First-principles data

LiCa2In (space group Fm-3m) was studied in PBE, where its density ρ equals 2.90 g/cm3, its formation energy ΔEcp relative to the most competing phases equals -12 meV/atom, its cohesive energy equals 2.25 eV per atom and its DOS at EF equals 0.64 per eV per atom.

lithium hexafluorosilicate (space group R3) was studied in r2SCAN, where its density ρ equals 2.89 g/cm3 and its cohesive energy equals 4.81 eV per atom. In the lab, Li2SiF6 (hexagonal, P321) shows a density of 2.8 g/cm³.

NaCuSb2S4 (space group Pmn21) was studied in r²SCAN+rVV10, where its computed min. direct gap equals 0.77 eV.

Within GW (G₀W₀@r²SCAN), BaCaS2 (space group R-3m) (start: r²SCAN) is found to have a computed bandgap of 3.87 eV.